Computed values

H interstitial in an amorphous In-Sn mixed oxide (In:Sn = 9:1 by moles of metal) by HSE (remark: a learned potential made the glass; not checked against measurements; leaves out levels buried in the valence band; some of its traps are shallow in r2SCAN, and may ionise in a larger cell) => std. dev. over sites of the occupied Kohn-Sham defect eigenvalue, charge -1, hydroxyl adjacent to two trapped electrons 0.45 eV
missing oxygen atom in amorphous In-Ga-Sn oxide with In, Ga and Sn in the atomic ratio 4:1:1 by DD-PBE0 (remark: a learned potential made the glass; leaves out levels buried in the valence band; some of its traps are shallow in r2SCAN, and may ionise in a larger cell) => inter-site standard deviation of the occupied defect-state Kohn-Sham eigenvalue, charge 0 0.42 eV
one H substituting for O in amorphous In-Sn-Zn oxide (In:Sn:Zn = 4:1:1) by HISS (remark: a learned potential made the glass; not checked against measurements; leaves out levels buried in the valence band; some of its traps are shallow in r2SCAN, and may ionise in a larger cell) => inter-site standard deviation of the occupied defect-state Kohn-Sham eigenvalue, charge -1 0.73 eV
O vacancy holding one H in amorphous In-Y oxide (In:Y = 5:1) by r²SCAN (remark: a learned potential made the glass; not checked against measurements; leaves out levels buried in the valence band; some of its traps are shallow in r2SCAN, and may ionise in a larger cell) => inter-site standard deviation of the occupied defect-state Kohn-Sham eigenvalue, charge -1 0.22 eV
interstitial H in amorphous In-Sn oxide (In:Sn = 1:1) by r²SCAN (remark: a learned potential made the glass; not checked against measurements; leaves out levels buried in the valence band; some of its traps are shallow in r2SCAN, and may ionise in a larger cell) => std. dev. over sites of the occupied Kohn-Sham defect eigenvalue, charge -1, hydroxyl adjacent to two trapped electrons 0.24 eV
missing oxygen atom in amorphous In-Ga-Mg oxide with In, Ga and Mg in the atomic ratio 1:1:1 by HISS (remark: a learned potential made the glass; leaves out levels buried in the valence band) => inter-site standard deviation of the occupied defect-state Kohn-Sham eigenvalue, charge 0 0.51 eV